Calculated properties

DFT-r2SCAN gives Mg migration by the interstitial mechanism in zinc-blende AlAs (F-43m) (path: the lowest for long-range travel, charge +2) (remark: not checked against measurements) a migration energy Em at ΔV/V0 = -1.5% (hydrostatic) of 1.091 eV, a migration energy Em at ΔV/V0 = +1.5% (hydrostatic) of 1.046 eV, a diffusion barrier with -2% equibiaxial strain applied in the (001) plane (most favourable orientation) of 1.092 eV, a diffusion barrier with +2% equibiaxial strain applied in the (001) plane (most favourable orientation) of 1.029 eV, a migration energy at -1% strain under uniaxial stress along [110], most favorable orientation of 1.058 eV and a migration energy at +1% strain under uniaxial stress along [110], most favorable orientation of 1.044 eV.